Relaxed structures from a DFT study of Ba on In's site in InAl3As4 (P-43m)

They can include metastable forms and reference structures, such as a clean host or a free molecule. Learned potentials proposed many of the starting structures, and made any amorphous part.

A periodic cell (Al18As24BaIn5, charge -1), relaxed in r2SCAN with forces of up to 0.19 eV/Å left:
48
Lattice="-5.7807 -5.7807 5.7807 -5.7807 5.7807 5.7807 -5.7807 0 -11.5614" pbc="T T T"
As -10.078 -1.571 -7.253
As -7.302 1.446 -7.341
As -10.01 4.131 -7.323
In -5.78 -0.009 -5.865
Al -8.666 2.819 -5.806
Al -8.615 -2.887 -5.721
As -13.042 -1.565 -4.295
As -7.216 -1.475 -4.28
As -10.057 1.456 -4.277
As -13.107 4.12 -4.21
As -9.799 -4.103 -4.003
Al -2.96 -0.052 -2.967
Al -14.443 -0.113 -2.864
Al -8.67 -0.034 -2.898
Al -11.581 2.81 -2.87
Al -5.779 2.878 -2.923
Al -11.521 -2.884 -2.83
As -7.276 -4.282 -1.457
As -4.25 -1.557 -1.492
As -13.088 1.446 -1.467
As -7.296 1.511 -1.549
As -10.051 4.211 -1.512
As -10.072 -1.46 -1.447
In -5.761 0.03 -0.096
Al -8.678 -2.885 0.005
Al -8.671 2.855 0.004
In -11.575 0.009 0.056
As -10.107 -4.309 1.425
As -7.263 -1.425 1.409
As -13.078 -1.542 1.491
As -4.25 1.439 1.465
As -10.054 1.497 1.533
As -7.281 4.217 1.516
Al -5.806 -2.838 2.799
Al -2.903 -0.12 2.877
Al -14.403 -0.048 2.948
Al -8.672 -0.03 2.891
Al -5.742 2.816 2.879
Al -11.561 2.873 2.913
As -7.761 -3.86 3.795
As -10.153 -1.443 4.282
As -7.287 1.464 4.276
Ba -5.931 -5.352 5.654
Al -8.765 -2.836 5.75
In -11.605 0.019 5.838
In -5.784 -0.033 5.777
Al -8.674 2.814 5.829
As -10.062 1.438 7.341

A periodic cell (Al18As24BaIn5, charge +1), relaxed in r2SCAN with forces of up to 0.14 eV/Å left:
48
Lattice="-5.7807 -5.7807 5.7807 -5.7807 5.7807 5.7807 -5.7807 0 -11.5614" pbc="T T T"
As -7.282 1.413 -7.296
Al -8.61 -2.723 -5.776
In -5.707 0.025 -5.757
Al -8.666 2.742 -5.794
As -10.138 1.507 -4.261
As -7.254 -1.41 -4.239
As -9.769 -3.824 -3.827
Al -5.801 -2.867 -2.868
Al -8.721 0.041 -2.874
Al -2.885 0.039 -2.853
Al -11.706 2.904 -2.912
Al -5.856 2.9 -2.899
Al -11.701 -2.773 -2.778
As -4.274 -1.51 -1.52
As -13.168 1.47 -1.471
As -7.329 1.519 -1.496
As -10.124 4.251 -1.525
As -7.254 -4.241 -1.413
As -10.088 -1.449 -1.443
In -5.816 -0.041 -0.052
Al -8.696 -2.861 0.049
Ba -16.444 0.01 0.015
In -11.606 0.045 0.048
Al -8.728 2.891 -0.013
As -4.29 1.458 1.435
As -10.07 -4.234 1.542
As -13.177 -1.479 1.473
As -7.308 -1.477 1.515
As -10.095 1.527 1.525
As -7.359 4.296 1.467
Al -5.957 2.755 2.741
Al -2.894 -0.063 2.809
Al -5.87 -2.916 2.908
Al -8.728 -0.015 2.887
Al -14.407 0.008 3.048
As -4.063 3.842 3.841
As -10.102 -1.526 4.249
As -4.294 -1.514 4.238
As -7.248 -4.341 4.322
As -7.358 1.473 4.277
Al -8.682 -2.943 5.7
In -5.762 0.017 5.71
In -11.538 -0.04 5.806
Al -8.685 2.911 5.8
As -7.272 -1.514 7.183
As -7.268 4.305 7.198
As -10.099 1.517 7.284
Al -8.648 -0.014 8.523

A periodic cell (Al18As24BaIn5, charge +3, atomic moments summing to 1 μB), relaxed in r2SCAN:
48
Lattice="-5.7807 -5.7807 5.7807 -5.7807 5.7807 5.7807 -5.7807 0 -11.5614" pbc="T T T"
As -7.276 1.444 -7.339
As -10.033 -1.59 -7.231
Ba -10.939 -5.263 -5.897
In -5.699 0.082 -5.832
Al -8.671 2.738 -5.779
Al -8.451 -2.741 -5.693
As -12.939 -1.584 -4.341
As -10.12 1.484 -4.272
As -7.182 -1.302 -4.248
As -9.394 -3.994 -3.563
Al -11.699 2.867 -2.964
Al -5.78 -2.797 -2.927
Al -3.002 -0.085 -2.924
Al -8.707 0.055 -2.87
Al -5.815 2.829 -2.891
Al -11.524 -2.802 -2.694
As -7.592 -4.094 -1.752
As -4.311 -1.527 -1.455
As -13.183 1.47 -1.508
As -7.325 1.524 -1.48
As -10.093 -1.342 -1.396
As -10.195 4.109 -1.445
In -5.808 0.023 -0.034
Al -8.752 2.808 0.029
Al -8.752 -2.777 0.051
In -11.643 0.098 0.053
As -13.044 -1.611 1.424
As -10.045 -4.244 1.505
As -7.29 -1.462 1.509
As -4.288 1.441 1.54
As -7.385 4.256 1.465
As -10.115 1.498 1.574
Al -5.777 -2.85 2.839
Al -2.852 -0.124 2.849
Al -5.931 2.781 2.812
Al -8.719 -0.017 2.906
Al -14.445 -0.433 2.978
As -7.572 -4.096 4.044
As -4.106 3.929 3.973
As -10.105 -1.536 4.244
As -7.358 1.466 4.287
In -5.755 0.012 5.707
Al -8.75 -2.882 5.847
In -11.581 -0.104 5.791
Al -8.65 2.916 5.803
As -10.098 1.485 7.245
As -7.212 4.34 7.152
Al -8.62 -0.088 8.533

A periodic cell (Al18As24BaIn5, atomic moments summing to 0.5 μB), relaxed in r2SCAN with forces of up to 0.18 eV/Å left:
48
Lattice="-5.7807 -5.7807 5.7807 -5.7807 5.7807 5.7807 -5.7807 0 -11.5614" pbc="T T T"
As -7.269 1.418 -7.303
Al -8.617 -2.749 -5.762
In -5.708 0.024 -5.778
Al -8.658 2.767 -5.809
As -7.243 -1.406 -4.254
As -10.119 1.509 -4.27
As -9.727 -3.826 -3.827
Al -5.81 -2.874 -2.873
Al -8.725 0.024 -2.875
Al -2.902 0.029 -2.875
Al -11.684 2.888 -2.902
Al -5.852 2.899 -2.9
Al -11.66 -2.786 -2.797
As -4.279 -1.524 -1.53
As -13.155 1.478 -1.467
As -7.327 1.508 -1.502
As -10.101 4.247 -1.527
As -7.25 -4.255 -1.409
As -10.112 -1.428 -1.428
In -5.809 -0.05 -0.067
Al -8.703 -2.856 0.028
Ba -16.612 0.039 0.012
Al -8.716 2.886 -0.007
In -11.607 0.052 0.062
As -4.318 1.437 1.417
As -10.073 -4.234 1.526
As -13.164 -1.486 1.483
As -7.313 -1.475 1.502
As -10.092 1.53 1.531
As -7.342 4.282 1.48
Al -2.911 -0.048 2.82
Al -5.891 2.774 2.768
Al -5.863 -2.904 2.895
Al -8.721 -0.009 2.891
Al -14.408 0.019 3.024
As -4.019 3.859 3.865
As -4.289 -1.519 4.243
As -7.309 -4.295 4.275
As -10.108 -1.517 4.256
As -7.341 1.483 4.271
Al -8.701 -2.929 5.721
In -5.76 0.011 5.714
In -11.54 -0.027 5.82
Al -8.696 2.891 5.797
As -7.262 -1.508 7.186
As -7.313 4.264 7.241
As -10.085 1.504 7.304
Al -8.638 -0.032 8.558

A periodic cell (Al18As24BaIn5, charge +2, atomic moments summing to 0.5 μB), relaxed in r2SCAN with forces of up to 0.11 eV/Å left:
48
Lattice="-5.7807 -5.7807 5.7807 -5.7807 5.7807 5.7807 -5.7807 0 -11.5614" pbc="T T T"
As -7.305 1.462 -7.361
As -10.057 -1.618 -7.205
In -5.729 0.072 -5.886
Al -8.751 2.843 -5.879
Al -8.429 -2.805 -5.726
Ba -11.407 -4.975 -5.555
As -12.984 -1.597 -4.295
As -7.167 -1.341 -4.282
As -10.075 1.476 -4.312
As -9.335 -4.021 -3.55
Al -2.979 -0.13 -2.981
Al -11.651 2.811 -2.961
Al -5.739 -2.806 -2.947
Al -8.674 0.044 -2.911
Al -5.777 2.81 -2.924
Al -11.509 -2.79 -2.664
As -7.53 -4.111 -1.75
As -4.283 -1.537 -1.471
As -13.145 1.441 -1.533
As -7.287 1.5 -1.512
As -10.159 4.099 -1.456
As -10.056 -1.334 -1.402
Al -8.718 -2.791 0.03
In -5.757 0.037 -0.037
Al -8.704 2.793 0.012
In -11.639 0.081 0.06
As -13.017 -1.661 1.398
As -10.033 -4.282 1.452
As -7.257 -1.464 1.474
As -4.264 1.444 1.534
As -7.321 4.203 1.469
As -10.079 1.484 1.551
Al -5.741 -2.872 2.794
Al -14.42 -0.469 2.93
Al -2.876 -0.154 2.86
Al -8.669 -0.015 2.888
Al -5.758 2.86 2.904
As -7.639 -4.04 3.909
As -10.106 -1.51 4.216
As -7.293 1.468 4.251
As -4.376 4.284 4.302
Al -8.776 -2.866 5.812
In -11.607 -0.094 5.767
In -5.789 -0.014 5.751
Al -8.639 2.857 5.772
As -10.081 1.448 7.217
As -7.264 4.236 7.212
Al -8.725 -0.149 8.657

A periodic cell (Al18As24BaIn5, charge -1), relaxed in r2SCAN with forces of up to 0.25 eV/Å left:
48
Lattice="-5.7807 -5.7807 5.7807 -5.7807 5.7807 5.7807 -5.7807 0 -11.5614" pbc="T T T"
As -7.318 1.459 -7.345
Al -8.619 -2.792 -5.763
In -5.758 0.058 -5.836
Al -8.726 2.834 -5.845
Ba -11.337 -5.39 -5.526
As -7.229 -1.395 -4.294
As -10.111 1.495 -4.275
As -9.556 -3.741 -3.725
Al -5.84 -2.863 -2.86
Al -8.719 0.002 -2.892
Al -2.975 -0.008 -2.938
Al -11.67 2.843 -2.89
Al -5.854 2.9 -2.911
Al -11.6 -2.795 -2.803
As -4.311 -1.514 -1.5
As -13.147 1.458 -1.464
As -7.342 1.517 -1.518
As -10.119 4.244 -1.535
As -7.262 -4.283 -1.408
As -10.128 -1.395 -1.407
Al -8.707 -2.851 0
In -5.82 0.012 -0.049
Al -8.733 2.886 -0.009
In -11.629 0.06 0.097
As -10.103 -4.233 1.477
As -13.156 -1.523 1.481
As -7.323 -1.449 1.473
As -4.314 1.468 1.462
As -7.35 4.241 1.501
As -10.103 1.545 1.552
Al -5.878 -2.887 2.85
Al -2.957 -0.082 2.862
Al -8.732 -0.007 2.895
Al -5.829 2.831 2.856
Al -14.416 -0.007 2.984
As -7.491 -4.186 4.105
As -4.287 4.132 4.179
As -10.155 -1.484 4.269
As -4.352 -1.536 4.285
As -7.344 1.478 4.272
Al -8.752 -2.892 5.717
In -5.824 -0.003 5.774
Al -8.732 2.845 5.795
In -11.586 -0.012 5.858
As -7.315 -1.534 7.242
As -10.093 1.473 7.33
As -7.405 4.159 7.318
Al -8.714 -0.087 8.675

A periodic cell (Al18As24BaIn5, charge -1), relaxed in r2SCAN:
48
Lattice="-5.7807 -5.7807 5.7807 -5.7807 5.7807 5.7807 -5.7807 0 -11.5614" pbc="T T T"
As -10.08 -1.523 -7.26
As -7.257 1.452 -7.332
Ba -11.55 -5.643 -5.775
In -5.741 0.006 -5.837
Al -8.639 2.826 -5.821
Al -8.616 -2.84 -5.744
As -7.215 -1.444 -4.281
As -10.058 1.498 -4.281
As -13.218 4.063 -4.12
As -9.792 -4.023 -4.006
Al -2.937 0.017 -2.95
Al -5.777 -2.881 -2.878
Al -14.42 -0.063 -2.9
Al -8.67 0.002 -2.9
Al -11.534 -2.839 -2.843
Al -11.592 2.823 -2.849
As -4.245 -1.524 -1.515
As -10.067 -1.435 -1.452
As -7.287 1.517 -1.528
As -10.043 4.244 -1.522
As -7.253 -4.261 -1.449
As -13.081 1.452 -1.444
In -5.765 0.006 -0.081
Al -8.67 -2.857 -0.002
Al -8.671 2.879 -0.002
In -11.571 0.008 0.071
As -10.088 -4.255 1.449
As -7.275 -1.43 1.444
As -4.26 1.452 1.439
As -13.096 -1.519 1.504
As -10.056 1.518 1.525
As -7.297 4.25 1.513
Al -5.811 -2.838 2.835
Al -5.754 2.823 2.841
Al -11.571 -2.88 2.873
Al -2.92 -0.064 2.891
Al -14.403 0.017 2.946
Al -8.67 0.004 2.894
As -7.536 -4.036 4.01
As -4.122 4.061 4.108
As -10.118 -1.452 4.271
As -7.284 1.499 4.277
Al -8.72 -2.845 5.738
In -11.589 0.002 5.826
In -5.777 -0.001 5.774
Al -8.705 2.827 5.815
As -7.256 -1.519 7.248
As -10.085 1.453 7.326

A periodic cell (Al18As24BaIn5, charge +1), relaxed in r2SCAN with forces of up to 0.15 eV/Å left:
48
Lattice="-5.7807 -5.7807 5.7807 -5.7807 5.7807 5.7807 -5.7807 0 -11.5614" pbc="T T T"
As -7.289 1.443 -7.364
As -10.066 -1.586 -7.241
In -5.707 0.097 -5.857
Al -8.735 2.795 -5.89
Al -8.479 -2.739 -5.711
Ba -10.943 -5.35 -5.619
As -12.998 -1.57 -4.331
As -7.18 -1.31 -4.269
As -10.113 1.494 -4.308
As -9.356 -3.932 -3.497
Al -11.704 2.831 -2.952
Al -5.746 -2.785 -2.939
Al -2.912 0.006 -2.907
Al -8.705 0.068 -2.894
Al -5.81 2.841 -2.918
Al -11.552 -2.775 -2.705
As -7.504 -4.079 -1.679
As -4.265 -1.509 -1.516
As -13.201 1.454 -1.501
As -7.308 1.514 -1.503
As -10.177 4.125 -1.466
As -10.094 -1.329 -1.403
In -5.784 -0.013 -0.062
Al -8.724 2.823 0.013
Al -8.744 -2.758 0.068
In -11.658 0.091 0.059
As -13.088 -1.612 1.41
As -10.044 -4.252 1.486
As -7.269 -1.456 1.497
As -4.289 1.426 1.459
As -10.104 1.497 1.548
As -7.368 4.26 1.458
Al -2.899 -0.117 2.828
Al -5.847 2.785 2.779
Al -5.858 -2.916 2.886
Al -8.708 -0.026 2.89
Al -14.4 -0.368 3.009
As -4.275 4.072 4.068
As -7.383 -4.262 4.206
As -10.104 -1.535 4.233
As -7.336 1.472 4.245
In -5.792 -0.004 5.719
Al -8.7 -2.939 5.752
In -11.586 -0.083 5.767
Al -8.667 2.886 5.769
As -10.118 1.496 7.233
As -7.275 4.261 7.201
Al -8.716 -0.12 8.574

A periodic cell (Al36As48BaIn11, charge -1), relaxed in r2SCAN:
96
Lattice="5.7807 11.5614 5.7807 5.7807 5.7807 -11.5614 -5.7807 11.5614 -5.7807" pbc="T T T"
As 1.718 19.041 -15.622
Al 2.921 17.347 -14.418
Al 2.905 23.134 -14.435
As 4.267 13.072 -13.072
As 1.506 15.832 -13.061
As 4.285 18.863 -13.054
As 4.273 24.66 -13.067
Ba 5.617 6.124 -11.714
In -0.039 11.633 -11.561
In 5.778 11.568 -11.562
Al 2.886 14.448 -11.553
In 5.755 17.337 -11.584
In 0.001 17.351 -11.566
Al 2.894 20.247 -11.553
As 4.289 10.043 -10.054
As -1.499 15.838 -10.054
As 4.28 15.827 -10.059
As 7.228 18.846 -10.112
As 1.51 18.852 -10.05
As 4.275 21.64 -10.055
As 1.51 13.07 -10.041
As 7.292 24.651 -10.048
Al 0.017 8.679 -8.692
Al 2.895 11.547 -8.671
Al -0.002 14.443 -8.663
Al 5.786 14.451 -8.662
Al 2.898 17.334 -8.678
Al 5.782 20.247 -8.679
Al 2.879 23.126 -8.66
Al 5.756 26.003 -8.651
Al 5.831 8.713 -8.615
As 4.274 7.29 -7.302
As 1.506 10.057 -7.278
As -1.525 13.071 -7.285
As 4.26 13.074 -7.292
As 1.51 15.832 -7.297
As 7.294 15.834 -7.278
As 4.274 18.856 -7.301
As 1.496 21.623 -7.276
As 7.213 21.703 -7.279
As 4.231 24.652 -7.271
As 7.281 10.123 -7.224
Al 2.867 2.898 -5.761
In -0.003 5.855 -5.819
Al 2.895 8.662 -5.78
In -0.006 11.57 -5.779
Al 2.889 14.456 -5.777
In 0.037 17.375 -5.811
In 5.79 17.359 -5.787
Al 2.911 20.248 -5.784
Al 8.594 20.314 -5.801
In 5.747 11.594 -5.742
Al 8.655 14.436 -5.734
Al -2.838 14.493 -5.727
As 1.518 7.289 -4.267
As -1.502 10.053 -4.273
As 4.263 10.051 -4.269
As 1.508 13.071 -4.267
As 4.283 15.844 -4.283
As -1.446 15.903 -4.278
As 1.533 18.848 -4.305
As 7.315 18.842 -4.271
As 4.314 21.631 -4.303
As 7.252 13.065 -4.244
As 9.974 15.732 -4.178
Al 2.888 5.766 -2.884
Al 0.004 8.667 -2.893
Al 5.781 8.675 -2.888
Al 2.881 11.553 -2.88
Al 0.005 14.466 -2.884
Al 5.774 14.467 -2.868
Al 2.899 17.346 -2.9
Al 8.664 17.286 -2.868
Al 0.044 20.22 -2.901
Al 2.908 23.068 -2.894
As 1.596 21.518 -1.58
As 1.506 4.262 -1.49
As 4.268 7.292 -1.517
As 1.499 10.046 -1.499
As 4.258 13.076 -1.505
As 7.254 15.85 -1.463
As 1.505 15.858 -1.504
As 4.285 18.874 -1.549
Al 2.896 8.671 0.007
In 5.772 11.577 0.01
Al 2.881 14.467 0.004
In 0 17.373 0.002
Al 2.907 20.224 -0.021
As 4.283 15.924 1.433
As 1.511 7.287 1.512
As 4.282 10.053 1.514
As 7.287 13.061 1.534
Al 2.824 11.569 2.825
Al 5.759 14.533 2.815
Al 2.88 17.346 2.881
As 3.838 13.5 3.84

A periodic cell (Al36As48BaIn11, charge +1), relaxed in r2SCAN with forces of up to 0.11 eV/Å left:
96
Lattice="5.7807 11.5614 5.7807 5.7807 5.7807 -11.5614 -5.7807 11.5614 -5.7807" pbc="T T T"
As 1.766 19.274 -15.391
Al 2.941 17.35 -14.296
As 4.221 13.064 -13.08
As 1.456 15.829 -13.064
As 4.228 24.615 -13.059
As 4.328 18.882 -12.991
In 5.745 11.576 -11.567
Al 2.854 14.446 -11.559
In -0.032 17.351 -11.557
In 5.811 17.321 -11.514
Al 2.872 20.242 -11.526
As 4.215 10.08 -10.078
As 7.256 13.064 -10.063
As -1.548 15.833 -10.067
As 4.259 15.818 -10.067
As 1.486 18.837 -10.053
As 4.276 21.621 -10.051
As 7.249 24.62 -10.057
As 1.459 13.073 -10.049
Al 2.848 11.565 -8.674
Al 8.626 11.57 -8.664
Al -0.076 14.429 -8.677
Al 5.767 14.45 -8.666
Al 2.87 17.312 -8.689
Al 5.783 20.214 -8.686
Al 2.876 23.111 -8.672
Al 5.696 26.039 -8.711
Al 5.623 8.781 -8.553
Al 8.698 17.351 -8.622
As 4.197 7.268 -7.268
As 1.47 10.05 -7.293
As -1.611 13.031 -7.259
As 4.247 13.065 -7.303
As 1.477 15.79 -7.323
As 7.278 15.828 -7.292
As 4.266 18.821 -7.326
As 1.486 21.602 -7.302
As 7.306 21.578 -7.307
As 4.26 24.619 -7.298
As 7.258 10.09 -7.234
As 10.112 18.762 -7.22
In -0.005 17.343 -5.868
In 5.826 23.132 -5.854
Al 2.841 8.67 -5.766
Ba -4.881 11.538 -5.777
In -0.018 11.565 -5.79
Al 2.866 14.436 -5.794
Al 8.676 14.492 -5.751
Al -2.849 14.598 -5.754
In 5.776 17.338 -5.798
Al 2.892 20.209 -5.835
Al 8.699 20.17 -5.822
In 5.74 11.613 -5.74
As 10.103 15.896 -4.361
As 4.343 21.581 -4.376
As 1.453 7.296 -4.263
As -1.591 10.087 -4.317
As 4.25 10.05 -4.283
As 1.486 13.06 -4.279
As 7.292 13.074 -4.268
As 4.275 15.808 -4.31
As 1.523 18.791 -4.346
As 7.299 18.824 -4.294
As -1.45 15.913 -4.245
Al 2.948 23.087 -3.056
Al -0.132 20.096 -3.038
Al 2.844 5.768 -2.899
Al -0.075 8.673 -2.901
Al 5.755 8.663 -2.904
Al 2.862 11.54 -2.895
Al 5.763 14.434 -2.895
Al 0.016 14.456 -2.883
Al 2.892 17.291 -2.925
Al 8.687 17.283 -2.943
Al 5.803 20.205 -2.926
As 1.787 21.156 -1.958
As 4.335 18.764 -1.558
As 1.454 4.269 -1.506
As 4.231 7.286 -1.536
As 1.455 10.042 -1.53
As 4.246 13.054 -1.524
As 1.51 15.834 -1.503
As 7.287 15.807 -1.533
Al 2.844 8.657 -0.025
In 5.761 11.549 -0.027
Al 2.886 14.433 0.001
Al 8.651 14.428 -0.011
In -0.017 17.332 -0.02
In 5.812 17.288 0.003
Al 2.949 20.069 -0.022
As 4.226 10.058 1.459
As 1.53 13.052 1.524
As 7.248 13.055 1.498
As 4.273 15.822 1.493
Al 5.701 14.403 2.92
Al 2.875 17.316 2.868

A periodic cell (Al36As48BaIn11, atomic moments summing to 0.5 μB), relaxed in r2SCAN:
96
Lattice="5.7807 11.5614 5.7807 5.7807 5.7807 -11.5614 -5.7807 11.5614 -5.7807" pbc="T T T"
As 1.823 19.282 -15.403
Al 2.953 17.37 -14.327
As 4.242 13.069 -13.079
As 1.475 15.843 -13.072
As 4.248 24.63 -13.067
As 4.338 18.878 -12.99
In 0.056 11.573 -11.63
In 5.763 11.575 -11.566
Al 2.87 14.456 -11.567
In -0.018 17.359 -11.564
In 5.819 17.335 -11.519
Al 2.88 20.256 -11.54
As 4.243 10.077 -10.07
As 1.487 13.075 -10.058
As 7.272 13.067 -10.06
As -1.531 15.84 -10.071
As 4.272 15.826 -10.07
As 1.498 18.849 -10.057
As 4.283 21.632 -10.055
As 7.267 24.644 -10.062
Al 2.867 11.566 -8.675
Al 8.647 11.568 -8.658
Al -0.046 14.437 -8.689
Al 5.775 14.453 -8.669
Al 2.883 17.323 -8.694
Al 5.789 20.225 -8.688
Al 2.882 23.117 -8.668
Al 5.711 26.035 -8.695
Al 5.698 8.782 -8.565
Al 8.695 17.353 -8.641
As 4.228 7.286 -7.281
As 1.481 10.06 -7.291
As -1.579 13.058 -7.28
As 4.256 13.073 -7.3
As 1.498 15.795 -7.331
As 7.282 15.834 -7.292
As 4.273 18.833 -7.323
As 10.069 18.815 -7.264
As 1.495 21.607 -7.295
As 7.312 21.597 -7.316
As 4.268 24.62 -7.288
As 7.254 10.129 -7.207
In 0.017 17.341 -5.875
In 0.041 5.747 -5.774
Al 2.862 8.677 -5.774
Ba -5.048 11.549 -5.753
In -0.018 11.574 -5.791
Al 2.879 14.444 -5.792
Al 8.67 14.477 -5.755
Al -2.834 14.579 -5.75
In 5.782 17.346 -5.795
Al 2.901 20.216 -5.818
Al 8.694 20.198 -5.816
In 5.745 11.625 -5.725
As 1.517 18.786 -4.361
As 4.354 21.603 -4.374
As 1.481 7.303 -4.263
As -1.564 10.079 -4.301
As 4.254 10.058 -4.276
As 1.493 13.067 -4.279
As 7.289 13.084 -4.252
As 4.281 15.821 -4.301
As -1.435 15.922 -4.263
As 10.052 15.857 -4.311
As 7.301 18.837 -4.289
Al -0.07 20.117 -3.022
Al 2.956 23.082 -3.022
Al 2.862 5.774 -2.897
Al -0.046 8.678 -2.897
Al 5.765 8.671 -2.902
Al 2.871 11.552 -2.891
Al 0.014 14.464 -2.885
Al 5.773 14.451 -2.884
Al 2.897 17.316 -2.923
Al 8.68 17.3 -2.921
Al 5.799 20.217 -2.921
As 1.809 21.195 -1.935
As 1.476 4.271 -1.506
As 4.246 7.292 -1.535
As 1.476 10.051 -1.521
As 4.256 13.064 -1.516
As 1.514 15.846 -1.507
As 7.293 15.82 -1.511
As 4.344 18.774 -1.542
Al 2.863 8.662 -0.018
In 5.773 11.557 -0.016
Al 2.89 14.45 0
Al 8.659 14.432 -0.004
In -0.005 17.351 -0.017
Al 2.956 20.113 -0.038
As 4.248 10.055 1.471
As 1.534 13.064 1.519
As 7.267 13.058 1.509
As 4.278 15.84 1.49
Al 5.718 14.426 2.907
Al 2.883 17.335 2.864

A periodic cell (Al36As48BaIn11, charge +2, atomic moments summing to 0.5 μB), relaxed in r2SCAN:
96
Lattice="5.7807 11.5614 5.7807 5.7807 5.7807 -11.5614 -5.7807 11.5614 -5.7807" pbc="T T T"
As 2.237 19.133 -15.091
Al 2.955 16.912 -14.37
As 4.022 19.074 -13.306
As 4.276 13.023 -13.052
As 4.277 24.71 -13.052
As 1.423 15.692 -12.977
In 5.731 17.219 -11.598
In 5.762 23.174 -11.568
In 5.795 11.55 -11.533
In -0.04 11.594 -11.55
Al 2.871 14.349 -11.52
In -0.003 17.336 -11.522
Al 2.804 20.351 -11.495
Ba 5.956 6.621 -11.35
As 7.148 18.89 -10.181
As 7.27 13.101 -10.059
As 4.196 15.833 -10.064
As 4.27 21.666 -10.053
As 4.367 9.958 -10.032
As 1.525 12.983 -10.002
As -1.482 15.786 -10.037
As 1.486 18.874 -10.045
As 7.281 24.638 -10.049
Al 8.513 17.273 -8.818
Al 5.761 14.467 -8.675
Al 2.866 17.371 -8.661
Al 5.725 20.249 -8.672
Al 2.847 23.133 -8.663
Al 8.651 23.125 -8.677
Al 5.697 25.989 -8.717
Al 2.917 11.472 -8.632
Al 8.687 11.668 -8.644
Al 0.023 14.415 -8.646
Al 5.853 8.774 -8.394
As 9.678 19.115 -7.654
As 4.283 7.258 -7.276
As -1.509 13.041 -7.261
As 4.228 13.097 -7.317
As 7.25 15.842 -7.281
As 1.489 15.862 -7.291
As 4.25 18.871 -7.283
As 1.479 21.628 -7.28
As 7.242 21.647 -7.295
As 4.236 24.623 -7.288
As 1.511 10.004 -7.25
As 7.278 10.275 -7.158
In -0.005 5.815 -5.801
In 0.024 11.557 -5.769
Al 2.876 14.485 -5.793
In 5.763 17.37 -5.786
In 0.081 17.499 -5.839
Al 2.896 20.277 -5.771
Al 2.9 8.633 -5.742
In 5.705 11.716 -5.686
Al 8.69 14.514 -5.743
Al -2.63 14.553 -5.692
Al 8.571 20.278 -5.739
As -1.431 9.916 -4.342
As 4.255 10.081 -4.276
As 1.502 13.095 -4.281
As 4.271 15.85 -4.29
As 10.107 15.893 -4.322
As -1.389 16.053 -4.271
As 1.531 18.926 -4.255
As 4.293 21.63 -4.264
As 1.546 7.2 -4.238
As 7.29 13.14 -4.236
As 7.29 18.822 -4.245
Al 0.055 14.572 -2.961
Al 0.025 8.568 -2.896
Al 5.754 8.703 -2.891
Al 2.884 11.59 -2.899
Al 5.776 14.497 -2.872
Al 8.692 17.268 -2.898
Al 2.885 17.354 -2.921
Al 5.777 20.223 -2.884
Al 0.026 20.3 -2.853
Al 2.866 23.053 -2.852
Al 2.915 5.688 -2.848
As 1.482 10.049 -1.569
As 4.231 7.315 -1.539
As 4.266 13.089 -1.52
As 7.279 15.848 -1.469
As 1.5 15.887 -1.495
As 4.257 18.842 -1.528
As 1.515 4.176 -1.398
As 1.442 21.685 -1.433
Al 2.83 20.214 -0.069
Al 2.875 8.686 -0.006
In 5.763 11.586 -0.008
Al 8.662 14.442 0.012
Al 2.878 14.466 -0.041
As 4.268 10.061 1.482
As 7.301 13.039 1.519
As 4.253 15.86 1.48
Al 5.814 14.492 2.807

A periodic cell (Al36As48BaIn11, charge -1), relaxed in r2SCAN:
96
Lattice="5.7807 11.5614 5.7807 5.7807 5.7807 -11.5614 -5.7807 11.5614 -5.7807" pbc="T T T"
As 2.002 19.361 -15.337
As 1.494 15.845 -13.08
In 0.02 11.593 -11.562
Al 2.889 14.465 -11.567
In 0.003 17.364 -11.567
Al 2.9 20.259 -11.549
As 4.274 10.054 -10.065
As -1.5 15.849 -10.059
As 4.286 15.834 -10.061
As 1.515 18.86 -10.051
As 1.52 13.084 -10.047
As 4.285 21.644 -10.048
Al 0.02 8.67 -8.682
Al 2.894 11.559 -8.672
Al 5.779 14.448 -8.663
Al -0.005 14.451 -8.673
Al 2.904 17.338 -8.681
Al 5.791 20.249 -8.672
Al 2.887 23.128 -8.654
Al 5.728 26.001 -8.658
Al 5.796 8.771 -8.583
As 4.265 7.291 -7.307
As 1.503 10.067 -7.281
As -1.529 13.072 -7.295
As 4.261 13.075 -7.284
As 1.516 15.833 -7.308
As 7.284 15.835 -7.288
As 4.282 18.857 -7.301
As 1.502 21.623 -7.277
As 7.271 21.66 -7.291
As 4.261 24.621 -7.25
As 7.268 10.157 -7.188
Al 2.88 2.889 -5.761
In 0.002 5.812 -5.763
Al 2.888 8.671 -5.783
In -0.006 11.582 -5.778
Al 8.641 14.437 -5.757
Al 2.889 14.462 -5.779
Al -2.803 14.552 -5.762
In 0.076 17.402 -5.818
In 5.792 17.356 -5.783
Al 8.655 20.249 -5.825
Al 2.925 20.255 -5.786
In 5.745 11.623 -5.704
Ba -5.488 11.82 -5.497
As 1.515 7.302 -4.259
As -1.519 10.065 -4.287
As 4.255 10.054 -4.265
As 1.51 13.079 -4.265
As 4.285 15.843 -4.28
As -1.407 15.938 -4.293
As 1.557 18.863 -4.299
As 7.309 18.851 -4.277
As 4.334 21.63 -4.305
As 7.264 13.084 -4.224
As 9.934 15.731 -4.19
Al 2.888 5.777 -2.885
Al -0.007 8.683 -2.891
Al 5.782 8.681 -2.89
Al 2.88 11.557 -2.876
Al 0.012 14.478 -2.879
Al 5.775 14.475 -2.856
Al -2.877 17.348 -2.876
Al 2.908 17.347 -2.895
Al 8.643 17.294 -2.874
Al 0.022 20.215 -2.922
Al 2.908 23.074 -2.921
Al -2.804 11.587 -2.803
As 1.596 21.506 -1.633
As 1.497 4.272 -1.506
As -1.512 7.298 -1.512
As 4.278 7.294 -1.519
As 1.5 10.053 -1.495
As 4.261 13.076 -1.5
As 1.515 15.863 -1.496
As 4.312 18.84 -1.521
As -1.511 18.875 -1.51
As -1.428 13.08 -1.427
As 7.259 15.848 -1.449
Al 2.905 20.218 -0.052
In 0.002 5.792 0.002
Al 2.897 8.667 -0.001
In 0.048 11.567 0.048
In 5.779 11.574 0.01
Al 2.891 14.468 0.01
In 0.002 17.377 0.001
As 1.512 7.29 1.513
As 4.274 10.054 1.501
As 1.521 13.085 1.521
As 7.285 13.07 1.528
As 4.273 15.88 1.488
As 1.507 18.884 1.507
Al 2.891 11.572 2.89
Al 5.736 14.468 2.874
Al 2.881 17.357 2.88
As 4.175 13.157 4.175
